With PBEsol on rescaled r2SCAN geometries, we obtain for the N–N interstitial–interstitial complex in copper (Fm-3m) (supercell: 108 sites, separation: 2.74 Å, shared host neighbors: 2, Cu neighbors of each N: 6) (remark: not checked against measurements) a binding energy Eb (positive values indicate an attractive interaction) of -0.277 eV.
With RPBE on r2SCAN+rVV10 geometries, we obtain for an isolated Mo atom on suspended single-layer h-BN containing a V_B, strained 2% biaxially in tension (remark: the same calculation in r2SCAN+rVV10 missed its lab check) a depth of the deepest binding site below the free-atom energy (positive if bound) of 8.73 eV, a penetration transition-state energy vs. free atom of -6.89 eV, an energy of the most strongly bound site measured from the adatom state on the pristine sheet of -8.86 eV and an energy difference between the penetration transition state and an adatom on the pristine sheet, positive if the transition state is higher of -7.01 eV.
Calculations on one Ru atom on free-standing pristine monolayer WSe2 in the 1H phase, under 6% biaxial tension with r2SCAN+rVV10 (remark: this method missed its lab check) yield a depth of the deepest binding site below the free-atom energy (positive if bound) of 3.79 eV, a penetration transition-state energy vs. free atom of -2.55 eV, an energy at the most stable site relative to bulk Ru of 2.88 eV and an energy at the through-sheet saddle point with respect to bulk ruthenium of 4.13 eV.
Calculations on one Bi atom on free-standing monolayer h-BN with a four-atom hole (one N and its three neighbours) with RPBE on r2SCAN+rVV10 geometries (remark: the same calculation in r2SCAN+rVV10 missed its lab check) yield a depth of the deepest binding site below the free-atom energy (positive if bound) of 4.37 eV, a penetration transition-state energy vs. free atom of -4.07 eV, an energy of the most strongly bound site measured from the adatom state on the pristine sheet of -4.48 eV and an energy difference between the penetration transition state and an adatom on the pristine sheet, positive if the transition state is higher of -4.19 eV.
Calculations on isolated Mg atom on defective free-standing ML 1T-HfS2 (one V_S, upper S sublayer) with HSE06+rVV10 on r2SCAN+rVV10 geometries (remark: the same calculation in r2SCAN+rVV10 missed its lab check) yield a depth of the deepest binding site below the free-atom energy (positive if bound) of 1.75 eV and an energy of the most strongly bound site measured from the adatom state on the pristine sheet of -0.56 eV.
Calculations on single Sc atom on a freestanding h-BN sheet, one layer thick, with one N atom removed with RPBE on r2SCAN+rVV10 geometries (remark: the same calculation in r2SCAN+rVV10 missed its lab check; a lower state that displaces an atom of the sheet isn't counted) yield a depth of the deepest binding site below the free-atom energy (positive if bound) of 1.82 eV and an energy of the most strongly bound site measured from the adatom state on the pristine sheet of -1.88 eV.
With HSE06+rVV10 on r2SCAN+rVV10 geometries, we obtain for Sb adatom on porous free-standing graphene lacking one six-atom ring, with 6 in-plane O atoms taking the place of the rim atoms (remark: the same calculation in r2SCAN+rVV10 missed its lab check) a depth of the deepest binding site below the free-atom energy (positive if bound) of 0.21 eV, a penetration transition-state energy vs. free atom of 1.33 eV, an energy of the most strongly bound site measured from the adatom state on the pristine sheet of -0.02 eV and an energy difference between the penetration transition state and an adatom on the pristine sheet, positive if the transition state is higher of 1.53 eV.
With r2SCAN+rVV10, we obtain for a single Ag adatom on free-standing monolayer h-BN containing a B monovacancy with its 3 edge atoms substituted by O (remark: this method missed its lab check) a depth of the deepest binding site below the free-atom energy (positive if bound) of 0.41 eV, a penetration transition-state energy vs. free atom of 3.20 eV, an energy at the most stable site relative to bulk Ag of 2.76 eV, an energy at the through-sheet saddle point with respect to bulk silver of 6.37 eV, an energy of the most strongly bound site measured from the adatom state on the pristine sheet of -0.11 eV and an energy difference between the penetration transition state and an adatom on the pristine sheet, positive if the transition state is higher of 3.50 eV.
Calculations on the substitutional-interstitial Si-N pair (Si on the Al site) in aluminum (Fm-3m) (108-site supercell, pair distance 1.78 Å, no shared host neighbors, N coordinated to 3 Al) with RPBE on rescaled r2SCAN geometries (remark: not checked against measurements; takes r2SCAN's k-mesh correction, which is too large for this functional) yield a binding energy Eb (positive values indicate an attractive interaction) of -0.114 eV.
With RPBE on r2SCAN+rVV10 geometries, we obtain for one Bi atom on free-standing graphene with a four-atom hole (one C and its three neighbours) whose 6 rim atoms each carry one H (remark: the same calculation in r2SCAN+rVV10 missed its lab check; may not be converged) a depth of the deepest binding site below the free-atom energy (positive if bound) of 0.11 eV, a penetration transition-state energy vs. free atom of 1.44 eV, an energy of the most strongly bound site measured from the adatom state on the pristine sheet of -0.23 eV and an energy difference between the penetration transition state and an adatom on the pristine sheet, positive if the transition state is higher of 1.32 eV.
Calculations on lone Na atom on a substrate-free pristine 1T-TiS2 single layer with RPBE on r2SCAN+rVV10 geometries (remark: the same calculation in r2SCAN+rVV10 missed its lab check) yield a depth of the deepest binding site below the free-atom energy (positive if bound) of 2.59 eV and a penetration transition-state energy vs. free atom of 1.56 eV.
With RPBE on r2SCAN+rVV10 geometries, we obtain for In on free-standing 1L h-BN with a single-ring hexavacancy (remark: the same calculation in r2SCAN+rVV10 missed its lab check) a depth of the deepest binding site below the free-atom energy (positive if bound) of 3.50 eV and an energy of the most strongly bound site measured from the adatom state on the pristine sheet of -3.61 eV.